Ge vacancy near the SiO₂/relaxed Si₀.₂₅Ge₀.₇₅(001) interface, 2.1 angstroms inside the Si₀.₂₅Ge₀.₇₅ from interface 2, at a site with 2 Ge and 2 Si bonds by r2SCAN (remark: one site in one model; the carrier is trapped on other atoms nearby; not converged with the cell's size; the same calculation in HSE06 missed its lab check) → disproportionation energy U_eff for 2 D^q → D^(q+1) + D^(q−1), q = 0 0.41 eV, disproportionation energy U_eff for 2 D^q → D^(q+1) + D^(q−1), q = -1 0.34 eV